Relaxed structures from a DFT study of C on As's site next to interstitial Li in GaAs (F-43m)

They can include metastable forms, forms that only their symmetry keeps from distorting, and reference structures, such as a clean host or a free molecule. Many lattices were held, and may come from another functional. Learned potentials proposed many of the starting structures, and made any amorphous part.

A supercell with the defect (31 As, 1 C, 32 Ga and 1 Li atoms), relaxed in r2SCAN:
65
Lattice="0 0 -11.3358 11.3362 0 0 0 -11.3362 0" pbc="T T T"
Ga 0.001 -5.663 -11.334
As 1.402 -9.911 -9.933
As 7.102 -9.936 -9.917
As 4.263 -7.097 -9.911
As 9.927 -7.095 -9.917
As 1.426 -4.261 -9.912
As 7.078 -4.236 -9.934
As 4.26 -1.426 -9.917
As 9.918 -1.415 -9.921
Ga 5.682 -8.516 -8.507
Ga 11.315 -8.506 -8.469
Ga 2.842 -5.677 -8.494
Ga 8.526 -5.651 -8.518
Ga 0.003 -2.838 -8.509
Ga 5.673 -2.813 -8.469
Ga 2.818 -0.024 -8.518
Ga 8.512 -0.01 -8.479
As 1.425 -7.096 -7.074
As 4.262 -4.26 -7.074
As 9.928 -4.253 -7.076
As 1.419 -1.426 -7.076
As 4.292 -9.986 -7.044
As 9.885 -9.924 -7.028
As 7.152 -7.126 -7.043
As 7.091 -1.384 -7.029
Ga 2.828 -8.516 -5.654
Ga 5.682 -5.662 -5.654
Ga 11.315 -5.701 -5.663
Ga 2.867 -2.813 -5.663
Ga 8.516 -2.827 -5.661
Ga 11.329 -0.014 -5.661
Li 5.743 -8.578 -5.593
Ga 5.901 -11.22 -5.435
Ga 8.386 -8.734 -5.434
C 7.044 -9.878 -4.291
As 1.402 -4.236 -4.258
As 1.418 -9.936 -4.235
As 4.292 -7.127 -4.184
As 9.886 -7.141 -4.243
As 7.101 -4.253 -4.235
As 4.307 -1.383 -4.245
As 9.845 -1.343 -4.242
Ga 8.25 -11.084 -3.087
Ga 5.901 -8.734 -2.949
Ga 11.33 -8.51 -2.82
Ga 2.817 -5.652 -2.81
Ga 8.512 -5.689 -2.824
Ga 5.676 -2.827 -2.821
Ga 11.294 -2.79 -2.844
Ga 2.855 -0.009 -2.824
As 4.308 -9.926 -1.45
As 9.845 -9.93 -1.491
As 7.092 -7.142 -1.45
As 7.095 -1.343 -1.491
As 1.419 -7.095 -1.409
As 4.261 -4.254 -1.41
As 9.918 -4.247 -1.419
As 1.414 -1.416 -1.418
Ga 11.294 -11.326 -0.042
Ga 2.867 -8.507 -0.021
Ga 8.516 -8.51 -0.007
Ga 5.673 -5.701 -0.021
Ga 2.829 -2.837 0.001
Ga 8.492 -2.79 -0.042
Ga 5.676 -0.014 -0.006

A supercell with the defect (31 As, 1 C, 32 Ga and 1 Li atoms), relaxed in HSE06:
65
Lattice="0 0 -11.3358 11.3362 0 0 0 -11.3362 0" pbc="T T T"
Ga 0.004 -5.662 -11.332
As 1.403 -9.909 -9.933
As 7.101 -9.933 -9.917
As 4.262 -7.092 -9.909
As 9.928 -7.094 -9.915
As 1.426 -4.255 -9.911
As 7.08 -4.237 -9.931
As 4.263 -1.425 -9.918
As 9.918 -1.413 -9.92
Ga 5.677 -8.517 -8.508
Ga 11.316 -8.505 -8.465
Ga 2.842 -5.67 -8.494
Ga 8.525 -5.657 -8.514
Ga 0.001 -2.836 -8.504
Ga 5.676 -2.812 -8.467
Ga 2.814 -0.028 -8.522
Ga 8.513 -0.005 -8.479
As 1.427 -7.092 -7.074
As 4.263 -4.257 -7.073
As 9.926 -4.255 -7.074
As 1.418 -1.425 -7.073
As 4.289 -9.994 -7.047
As 9.883 -9.92 -7.025
As 7.147 -7.133 -7.039
As 7.093 -1.381 -7.028
Ga 2.828 -8.517 -5.659
Ga 5.681 -5.667 -5.655
Ga 11.315 -5.702 -5.66
Ga 2.869 -2.812 -5.661
Ga 8.517 -2.827 -5.659
Ga 11.328 -0.012 -5.659
Li 5.719 -8.608 -5.617
Ga 5.904 -11.223 -5.432
Ga 8.375 -8.737 -5.43
C 7.04 -9.88 -4.296
As 1.405 -4.237 -4.256
As 1.419 -9.933 -4.235
As 4.297 -7.133 -4.189
As 9.881 -7.142 -4.245
As 7.1 -4.253 -4.236
As 4.308 -1.381 -4.243
As 9.844 -1.341 -4.238
Ga 8.247 -11.08 -3.089
Ga 5.906 -8.737 -2.961
Ga 11.329 -8.507 -2.82
Ga 2.822 -5.657 -2.812
Ga 8.513 -5.687 -2.824
Ga 5.677 -2.827 -2.82
Ga 11.296 -2.79 -2.841
Ga 2.857 -0.005 -2.823
As 4.311 -9.92 -1.454
As 9.844 -9.929 -1.493
As 7.091 -7.142 -1.455
As 7.098 -1.341 -1.492
As 1.421 -7.094 -1.408
As 4.262 -4.256 -1.411
As 9.919 -4.247 -1.417
As 1.416 -1.413 -1.418
Ga 11.294 -11.325 -0.042
Ga 2.871 -8.505 -0.02
Ga 8.516 -8.508 -0.007
Ga 5.676 -5.702 -0.021
Ga 2.833 -2.836 0
Ga 8.495 -2.79 -0.04
Ga 5.677 -0.012 -0.008

A supercell with the defect (31 As, 1 C, 32 Ga and 1 Li atoms), relaxed in PBEsol:
65
Lattice="0 0 -11.3358 11.3362 0 0 0 -11.3362 0" pbc="T T T"
As 1.4 -9.907 -9.935
As 7.1 -9.934 -9.916
As 4.263 -7.097 -9.908
As 9.928 -7.096 -9.917
As 1.424 -4.257 -9.914
As 7.074 -4.234 -9.935
As 4.262 -1.425 -9.917
As 9.917 -1.415 -9.921
Ga 5.682 -8.516 -8.499
Ga 11.315 -8.505 -8.464
Ga 2.839 -5.672 -8.498
Ga 8.527 -5.649 -8.522
Ga 0.002 -2.836 -8.506
Ga 5.672 -2.812 -8.464
Ga 2.814 -0.025 -8.521
Ga 8.511 -0.009 -8.479
As 1.429 -7.096 -7.073
As 4.263 -4.262 -7.073
As 9.928 -4.253 -7.074
As 1.418 -1.426 -7.074
As 4.295 -9.996 -7.041
As 9.882 -9.924 -7.025
As 7.162 -7.129 -7.041
As 7.089 -1.38 -7.025
Ga 2.837 -8.516 -5.654
Ga 5.682 -5.671 -5.654
Ga 11.314 -5.705 -5.664
Ga 2.871 -2.813 -5.665
Ga 8.515 -2.828 -5.66
Ga 11.33 -0.013 -5.659
Li 5.744 -8.579 -5.591
Ga 5.907 -11.215 -5.428
Ga 8.38 -8.741 -5.429
C 7.043 -9.877 -4.293
As 1.4 -4.234 -4.262
As 1.42 -9.934 -4.236
As 4.295 -7.129 -4.174
As 9.882 -7.145 -4.246
As 7.1 -4.254 -4.237
As 4.311 -1.381 -4.247
As 9.84 -1.338 -4.239
Ga 8.243 -11.077 -3.094
Ga 5.907 -8.742 -2.955
Ga 11.33 -8.511 -2.821
Ga 8.511 -5.69 -2.825
Ga 2.814 -5.649 -2.809
Ga 5.677 -2.828 -2.821
Ga 11.292 -2.79 -2.844
Ga 2.856 -0.009 -2.826
As 4.311 -9.925 -1.455
As 9.84 -9.931 -1.496
As 7.09 -7.145 -1.455
As 7.097 -1.338 -1.496
As 1.419 -7.096 -1.409
As 4.262 -4.253 -1.409
As 9.917 -4.248 -1.419
As 1.414 -1.415 -1.419
Ga 11.292 -11.326 -0.044
Ga 2.872 -8.506 -0.022
Ga 8.515 -8.511 -0.006
Ga 0.001 -5.664 0.001
Ga 5.672 -5.705 -0.022
Ga 2.831 -2.835 0.001
Ga 8.492 -2.79 -0.044
Ga 5.677 -0.013 -0.006

A supercell with the defect (31 As, 1 C, 32 Ga and 1 Li atoms), relaxed in RPBE:
65
Lattice="0 0 -11.3358 11.3362 0 0 0 -11.3362 0" pbc="T T T"
Ga 0.001 -5.663 -11.335
Ga 2.829 -2.836 -11.334
As 1.399 -9.906 -9.937
As 7.1 -9.934 -9.916
As 4.265 -7.099 -9.903
As 9.928 -7.096 -9.917
As 1.425 -4.26 -9.912
As 7.072 -4.233 -9.937
As 4.261 -1.426 -9.917
As 9.917 -1.415 -9.922
Ga 5.684 -8.518 -8.495
Ga 11.316 -8.506 -8.464
Ga 2.84 -5.675 -8.496
Ga 8.525 -5.645 -8.525
Ga 0.002 -2.836 -8.507
Ga 5.671 -2.814 -8.464
Ga 2.811 -0.023 -8.525
Ga 8.511 -0.008 -8.48
As 1.432 -7.1 -7.07
As 4.265 -4.267 -7.071
As 9.928 -4.253 -7.075
As 1.419 -1.427 -7.075
As 4.295 -10.002 -7.041
As 9.883 -9.922 -7.027
As 7.168 -7.13 -7.04
As 7.088 -1.381 -7.027
Ga 2.841 -8.518 -5.652
Ga 5.684 -5.675 -5.652
Ga 11.316 -5.706 -5.665
Ga 2.872 -2.813 -5.665
Ga 8.516 -2.827 -5.66
Ga 11.33 -0.014 -5.66
Li 5.741 -8.575 -5.595
Ga 5.904 -11.217 -5.432
Ga 8.383 -8.738 -5.432
C 7.04 -9.874 -4.296
As 1.399 -4.233 -4.264
As 1.42 -9.934 -4.236
As 4.296 -7.13 -4.169
As 9.883 -7.143 -4.248
As 7.1 -4.253 -4.236
As 4.309 -1.381 -4.248
As 9.839 -1.337 -4.234
Ga 8.242 -11.077 -3.094
Ga 5.905 -8.738 -2.953
Ga 11.329 -8.51 -2.82
Ga 8.51 -5.689 -2.826
Ga 2.811 -5.645 -2.811
Ga 5.676 -2.827 -2.82
Ga 11.291 -2.789 -2.845
Ga 2.855 -0.008 -2.825
As 4.31 -9.922 -1.453
As 9.838 -9.936 -1.498
As 7.088 -7.143 -1.453
As 7.102 -1.337 -1.497
As 1.419 -7.096 -1.408
As 4.261 -4.253 -1.408
As 9.917 -4.248 -1.419
As 1.414 -1.415 -1.419
Ga 11.291 -11.324 -0.046
Ga 2.873 -8.506 -0.021
Ga 8.516 -8.51 -0.007
Ga 5.671 -5.706 -0.02
Ga 8.491 -2.789 -0.045
Ga 5.676 -0.014 -0.007
